Computed values

When ordered Ge0.4Si0.6 (space group #12) is calculated with PET-OMat-S (machine-learned potential), the volume is 21.6 Å³ per atom. We ran optB88-vdW on MoAl12 (space group Im-3) and found that its density of states within about 0.4 eV of the Fermi level is 0.314 states/eV per atom.